CdPt2Ca2 (Immm)
functional: RPBE + Boltzmann transport
remark: the same calculation in r2SCAN missed its lab check
a-axis phonon-limited resistivity at 673 K: 21.1 micro-ohm cm
electron-phonon resistivity at 673 K along [010]: 22.3 micro-ohm cm
ρ_ph along the c axis at 673 K: 31.6 micro-ohm cm
directionally averaged electron-phonon resistivity at 673 K: 24.2 micro-ohm cm

low quartz (silica), N at the O position complexed with an interstitial F atom (N_O–F_i), total spin moment of 0 μB in the 0 charge state and 1 μB in the -1 charge state
functional: HISS
remark: a lower electronic state was found; such values missed their lab check
E_opt (vertical), electron photoionization to the conduction band from charge -1: 7.83 eV
E_em^vert (h⁺ capture, initial q = -1): 1.14 eV

MgZnO2 (Pmc2₁) containing 6.6×10²⁰ cm⁻³ Sb dopants on Mg sites (Sb occupancy of 3.12% of the Mg sites), ordered alloy, periodic dopants in charge state q = 0, undoped lattice parameters from r2SCAN
functional: DFT-r2SCAN
remark: not checked against measurements
average linear lattice strain if the cell were allowed to relax: 0.315 %
free-cell lattice strain along a: 0.182 %
fractional change in lattice parameter b upon cell relaxation: 0.129 %
stress-free strain along c: 0.635 %
relative change in lattice parameter per unit dopant concentration: 4.76 Å³
calculated band gap change due to dopant-induced lattice strain alone: -0.035 eV

monoclinic hafnium oxide, Pd at the Hf position (Pd_Hf), charge -1, spin 1/2, about C1 symmetry, nucleus: O with 1 Pd at 1.97 Å and 2 Hf at 2.02 to 2.11 Å, 1.97 Å from the atom with the most spin
functional: DFT-HSE06
a_iso(¹⁷O): -15.9 MHz
¹⁷O dipolar hyperfine coupling T (A∥ = a_iso + 2T): -4.22 MHz
¹⁷O C_Q: -6.13 MHz
η_Q: 0.22
∫(ρ↑ − ρ↓) dV over the atom's Voronoi cell: 0.021 electrons
local s-channel spin population (PAW-sphere projection): 0.002 electrons